Simulation summary

* [Co(HO2)2(H2O)3] (solvent: water), trigonal bipyramidal, quartet, ligand bound by 2 O, protonated at O ×2; ligand, in any protonation state: peroxide: B3LYP-D4/C-PCM with no outer waters highest ν_harm 3831 cm-1
* NiS(g) + e⁻ → Ni⁻(g) + S(g): PBE0-D3(BJ)//ωB97X-D3(BJ) (remark: not checked against measurements) thermochemical reaction threshold ΔE(0 K) 2.34 eV